Simulation summary

Compound, Symmetry, System, Theory, Remark, Result
clean (001)-oriented slab of monoclinic HfO2, -, "etch step *Hf + *OH + HF(g) → *Hf-F + H2O(g) (HF turning OH into H2O; once the site has reacted with 1 HF), in-plane supercell area: 1.06 nm2", r2SCAN+rVV10, "the surface is metastable, as it has a lower form", difference in zero-point energy between the transition state and the adsorbed state (TS minus adsorbed) -0.08 eV; zero-point contribution to the energy of the transition state above the separated reactants 0.00 eV; ZPE contribution to the adsorption energy of the unreacted adsorbed state 0.08 eV; ZPE correction to the reaction energy (separated reactants → separated products) 0.00 eV
CHCHO adsorbed on the Pt(111) surface, -, -, r2SCAN+rVV10//rev-vdW-DF2, the same calculation in rev-vdW-DF2 missed its lab check, "energy of formation from CH4(g), H2O(g) and H2(g) 2.59 eV"
glassy SiO2, -, "reaction Si-O + HF → Si-F + H-O of one molecule with one Si-O bond, product state for one 1.62 Å Si–O bond chosen for a low-energy transition state, attacked Si bonded to 4 O, leaving O bonded to 2 Si with a bond angle of 128°", r2SCAN+rVV10, a learned potential made the glass, net Bader charge of the silicon atom under attack 3.27 e; partial charge (Bader) on the leaving O -1.50 e; Bader effective charge of the F atom originating from the molecule -0.84 e; q_Bader(transferred H) 0.69 e
one added water molecule (whole or as two hydroxyls) in amorphous Ga-Zn oxide (Ga:Zn = 2:1), -, "charge 0, as two hydroxyls, with O bonded to Zn at 1.98 Å, Zn at 2.31 Å, and O bonded to Ga at 1.91 Å, Zn at 1.98 Å", r2SCAN, a learned potential made the glass, "highest defect-mode frequency in the harmonic, fixed-host approximation 3512 cm-1; mean q_Bader of that O -1.30 e"
β-Si3N4(0001) with 6.0 OH and 6.0 NH per nm², -, "C atom (in C6H18HfN3; bonded to 3 H and N; one of 6 alike) of the adsorbed product of the step O-H* + Hf(NMe2)4 → O-Hf(NMe2)3* + HNMe2, coverage 0.67 per nm²", HSE06 ΔSCF on r2SCAN+rVV10 geometries, "not checked against measurements; the surface is metastable, as it has a lower form; the product may have lower forms", C 1s core-level shift with respect to C bound to 3 H and N in gas-phase Hf(NMe2)4 0.06 eV
tetragonal TiAl, P4/mmm, "1/2[1-10](111) slip, 3% tensile strain normal to the plane, including the work done against the constant normal stress", r2SCAN, not checked against measurements, "maximum restoring stress, relaxation along the plane normal only 9.75 GPa"
the gas-phase abstraction SiH2(CH3)2 + OH → SiH(CH3)2 + H2O, -, -, ωB97M-V//ωB97X-D3(BJ), this method missed its lab check on activation energies, ΔH‡(298 K) relative to separated reactants on the doublet surface -8.4 kJ/mol
"a-SiBCN (8 at.% H, Si28B24N54C8H10 supercell)", -, "reaction Si-C + HBr → Si-Br + H-C of one molecule with one Si-C bond, after reaction at one Si–C bond (1.93 Å) chosen for its low-lying transition state, where the attacked Si had 3 N and 1 C neighbors and the leaving C had 2 B and 2 Si, at 95°, 112° and 129° to the bond", r2SCAN+rVV10, the glass is a bond-switching model, net Bader charge of the silicon atom under attack 2.94 e; partial charge (Bader) on the leaving C -1.92 e; Bader effective charge of the Br atom originating from the molecule -0.69 e; q_Bader(transferred H) -0.04 e
non-crystalline InGaZnO4 formed by cooling at 270 kelvin per picosecond, -, "Ga atom (bonded to 4 O at 1.83 to 1.92 Å), defect-free quenched configuration #4", HSE06 on r2SCAN geometries, such values missed their lab check; a learned potential made the glass, C_Q(⁷¹Ga) 18.1 MHz
"aqueous In(OH)2(H2O)-OIn(OH)2(H2O) + H2PO4⁻ reaction (In–O cleavage, In2O3 cluster model)", -, "1 M etchant, 3 extra explicit solvent waters, competing path to the lowest found, bond from metal to incoming group forms first", r2SCAN-D4/SMD//B3LYP-D4, "this method missed its lab check; rough, as a constrained structure stands in for a saddle; the metal has fewer neighbors than in many solids, so may react far more easily than its film; the metal may hold too few waters; ωB97M-V's barriers on metals are below measured ones; forms with a further bridge, which can be much lower, were left out", ΔG‡ at 25 °C (maximum rise in G from the reactants or any prior minimum) 45.9 kJ/mol
Ru(acac)(CO)2* on the Ru(10-11) surface, -, acac: acetylacetonate, rev-vdW-DF2, -, "net atoms-in-molecules (AIM) charge of the adsorbate -0.78 e; adsorbate-induced work function change, one adsorbate per 1.59 nm² -0.32 eV; upper end of the adsorbate's harmonic vibrational spectrum 3053 cm-1"
"GaN(0001), with three Cl for every four top Ga atoms", -, "etch step *GaCl2 + *N + HF(g) + HF(g) → *GaCl2-F + *N-H + HF(g) (HF splitting its H-F bond over GaCl2 and N, with a second HF as the proton's relay), 1.05 nm² cell", r2SCAN+rVV10, not checked against measurements; a better way to the gas may need less; other bonds change too; the polar slab has an unscreened field; the product isn't quite the equation's, desorption energy of the volatile product 0.21 eV